DFT results

r2SCAN predicts that S trapped at a vacancy of Al in AuAl2 [Fm-3m] (S next to 4 Au and 6 Al) (remark: not checked against measurements; the lowest interstitial has a host atom off its site, which may take a high barrier to reach; in the undisturbed crystal it would dissolve less, bind to vacancies more strongly and perhaps move faster) has a binding energy of interstitial sulfur to the vacancy excluding ZPE (positive for attraction) of 1.97 eV and a ZPE-corrected binding energy of interstitial sulfur to the vacancy (positive for attraction) of 1.98 eV.